First-principles data

r²SCAN predicts that GaY2Sc2N5 [R-3m] has a ΔH_f of -1.6 eV per atom.
PET-OMat-S (machine-learned potential) gives Ga2Ru4MnMg [P4/mmm] (P4/mmm ordering, 67% unlike pairs) an energy measured from that of the P4/mmm ordering with an unlike-pair fraction of 100% of 11.51 meV/atom.